At the hybrid DFT (HSE06) level, tetragonal AlMo (P4/nmm) shows a near-Fermi-level density of states (DOS, window half-width ≈ 0.4 eV) of 0.355 states/eV per atom.

At the DFT (PBEsol) level, the (110) surface of Nb2CrRuN2 (P4mm) (8.5 Å film) shows a near-Fermi-level density of states (DOS, window half-width ≈ 0.2 eV) of 0.706 states/eV per atom.

At the hybrid DFT (HSE06) level, rhombohedral Zn2Cd5Te7 (R3m) shows a calculated largest E_g near the Fermi energy of 1.540 eV and a calculated HOMO-LUMO energy gap ΔE_HL of 1.540 eV.

According to DFT (r2SCAN), W substituting for Ge in hexagonal Mn3Ge (P63/mmc) (1 in 6) has a unit-cell parameter a of 5.371 Å, a c of 4.370 Å, a mean dopant–neighbour distance over the 12 closest atoms of 2.697 Å and a relative change in volume per atom of -2.894 %.

According to rVV10, monoclinic Re3Cl8F (C2/m) (dopant pair: middle) has an E(pair) − E(isolated defects) of -0.111 eV.

At the PBEsol+DMFT level, the point defect Cr_{Te}⁰ (next to 3 Cr and 1 In) in rhombohedral VCr3InTe8 (R3m) (26-atom simulation cell) shows a highest long-lived on-site d-electron moment in the paramagnetic (PM) phase of 4.701 μ_B and a max. d-shell μ_inst of 4.737 μ_B.

According to DFT (r2SCAN), the (11-20) surface of hexagonal Hf4GeC2Bi (P-6m2) (8.3 Å thick film) has an average nearest-neighbor distance of 2.368 Å, a separation of the film's two opposite outermost atomic planes of 7.971 Å and a min. internuclear distance of 2.127 Å.

According to BEEF-vdW, the (110) surface of tetragonal MoNb8 (I4/mmm) (13.8 Å thick film) (remark: doubtful: it includes the strain energy of another functional's geometry) has a γ_surf of 2.3 J m-2.

At the hybrid DFT (HSE06) level, the point defect S_{Se} (next to 2 Hf and 1 Te) in a sheet of HfTeSe4 (1 in every 24 substituted) shows an E_vac − E_CBM of 4.5 eV.

According to hybrid DFT (HSE06), the (101) surface of YGa6 (P4/nbm) (4.6 Å film) (remark: doubtful: it includes the strain energy of another functional's geometry) has a γ_surf of 0.9 J m-2.

At the DFT (LDA) level, orthorhombic Al4Pd2Ca2SiGe (Amm2) shows a calculated electronic band gap of 0.0 eV.

At the MACE-MPA-0 (machine-learned potential) level, the (110) surface of monoclinic Nb2Ca2O7 (C2/m) (10.9 Å thick film) shows a γ_surf of 0.7 J m-2.